Computed values

| Compound | Symmetry | System | Functional | Remark | Result |
|---|---|---|---|---|---|
| reduced-density amorphous InGaZnO4 (ρ = 4.75 g cm⁻³) | - | O atom (bonded to 2 In and 1 Ga; 2.34 Å from the defect) at interstitial H (charge +1; as a hydroxyl; nearest metals In at 2.5 Å, In at 2.6 Å, In at 2.7 Å, Zn at 2.9 Å and Ga at 3.2 Å) | LAK on r²SCAN geometries | such values missed their lab check; a learned potential made the glass | ¹⁷O quadrupolar coupling constant C_Q 4.42 MHz |
| gas-phase electron-impact dissociative ionization SOCl2 + e⁻ → Cl⁺ + SOCl + 2e⁻ | - | - | r²SCAN-D4//ωB97X-D3(BJ) | not checked against measurements | thermodynamic threshold energy at 0 K 15.27 eV |
| a-TiO2 | - | reaction Ti-O + H2O → Ti-OH + H-O of one molecule with one Ti-O bond, lowest located in a site search for this bond type | r²SCAN+rVV10 | barely checked against measurements; a learned potential made the glass; probably about 0.2 eV too low, to judge by coupled cluster on molecules; the search is unsure in glasses with a metal; the attacked bond doesn't fully break | TS energy (relative to the isolated molecule and bare glass) -0.45 eV |
| pristine (-111) facet of monoclinic-phase ZrO2 | - | ordered monolayer of the amine C12H27N (R-NH2 → RNH2*, R = dodecyl), Γ = 4.51 molecules nm⁻², 2/cell | BEEF-vdW on rev-vdW-DF2 geometries | not checked against measurements | energy of reaction per attached molecule starting from the unfunctionalised substrate and the gas (negative if downhill) -1.26 eV |
| β-Si3N4 | P63/m | interstitial O next to interstitial O, charge -1, C1 symmetry, local vibrational mode: the only one, mainly a stretch of N-N | PBEsol at r²SCAN's lattice | - | harmonic wavenumber 1247 cm^-1 |
| dissociation of adsorbed HCOOH into adsorbed COOH and H on Ru(0001) at an EtCp precoverage of 1.9 nm⁻² | - | slab cell with a surface area of 1.59 nm² | r²SCAN+rVV10//rev-vdW-DF2 | not checked against measurements | energy change of the surface reaction, each species adsorbed on its own -0.96 eV |
| GaAs | - | substitutional S on the As site (SAs), [defect] = 1×10²⁰ cm⁻³, q = +1, ignoring scattering from mobile carriers | r²SCAN + T-matrix and Boltzmann transport | this method missed its lab check on dopants that give free carriers; the defect's scattering is probably a little low | phonon thermal conductivity degradation (T = 300 K) 15 %; extra thermal resistivity at T = 300 K 4.0 m K/kW |
| alpha-quartz SiO2 | P3_221 | substitutional F on the O site adjacent to a Si vacancy (FO–VSi), charge 0, C1 symmetry, local vibrational mode: the 2nd highest of 2, mainly a stretch of Si-F, in a phonon gap | PBEsol at r²SCAN's lattice | its lab check passed, but had no case like this | harmonic wavenumber 942 cm^-1 |
| an extra Ir atom in amorphous SiO2 | - | charge +2, mean over cells' lowest sites | r2SCAN meta-GGA | a learned potential made the glass | Bader charge on the Ir atom 1.01 e; net spin magnetization 1 Bohr magnetons |
| C54 TiSi2(001) with 3.8 O atoms per nm², deposited at random and annealed | - | mean of 2 samples, 157 Å² surface cell, with a the shortest axis and c the longest | LAK + Boltzmann transport | the same calculation in r2SCAN missed its lab check on pure metals; the bare face reconstructs in this cell | diffuse scattering fraction 1 - p (0 for specular scattering) 0.751; excess resistivity × film thickness per surface, thick-film limit, mean over current directions 12.30 μΩ cm nm; resistivity size-effect coefficient per surface, Δρ × t, thick-film limit, transport along [100] 13.27 μΩ cm nm; resistivity size-effect coefficient per surface, Δρ × t, thick-film limit, transport along [010] 11.31 μΩ cm nm |
| reaction Mo(N(CH3)2)4* → Mo(N(CH3)2)3* + N(CH3)2* on Mo(110) precovered with 9.1 NH per nm² | - | slab cell with a surface area of 1.75 nm² | r²SCAN+rVV10//rev-vdW-DF2 | the same calculation in rev-vdW-DF2 missed its lab check on clean surfaces' barriers; the layer rearranges into a higher form than its reference, and a lower one may exist; the barrier may be too high, as the path starts above the reactants' lowest state | activation barrier relative to the adsorbed reactant 0.63 eV |
| the reaction Ni(tmeda)Cl2* → Ni(CH3N(CH2)CH2CH2N(CH3)CH3)Cl2* + H* on Ni/Si-terminated NiSi(111) precovered with 2.6 Si per nm² | - | 1.54 nm² cell, tmeda: tetramethylethylenediamine | harmonic transition-state theory on RPBE//rev-vdW-DF2 | may be too fast, as any rise to the separated fragments isn't counted; may be bound too weakly, as this method favours another spin | log10 of the reactive sticking coefficient at 300 °C -17.5 |
| Cu(111) (clean surface) | - | tetrakis(dimethylamido)hafnium adsorbed on a full inhibitor layer of ethanethiol (bound by EtSH → C2H5S* + ½ H2; 6.1 per nm²), less one molecule per cell,, in-plane cell area 1.48 nm² | optB88-vdW//r²SCAN+rVV10 | not checked against measurements | E_ads of the molecule (negative = bound) -0.96 eV |
| fifth transition state in the aqueous cleavage of the Si-O bond of SiF3-OSiH3 (a cluster model of SiO2) by water (helped by NH3) | - | 3 further explicit waters, etchant at 1 mol/L, associative path; at this point: Si-O breaks | B3LYP-D4/C-PCM | - | r(Si–O_leaving) 2.516 Å; imaginary-mode frequency νi (magnitude) 51 cm^-1 |
| an adlayer of NH3 on Al-terminated γ-TiAl(110) | - | 1.37 nm² cell | rev-vdW-DF2 | not checked against measurements; the program warned about an electronic state | average binding energy per adsorbate at 6.6 per nm², with negative meaning bound -0.45 eV |
| solid Ti(C8H13O3)2(OiPr)2 (C8H13O3 has SMILES CC([O-])=CC(=O)OC(C)(C)C) | - | molecular crystal, space group C2/c, 2 formula units per primitive cell, hypothetical packing copied from the Zr analogue, an ordered model of a disordered crystal | PBE0-D4//rev-vdW-DF2 | the same calculation in rev-vdW-DF2 missed its lab check on differences between like compounds | static sublimation energy without vibrational contributions 108.9 kJ mol⁻¹; latent heat of sublimation at 298 K, estimated by subtracting 2RT from the static energy 104.0 kJ mol⁻¹; D4 dispersion contribution to the static sublimation energy 139.4 kJ mol⁻¹ |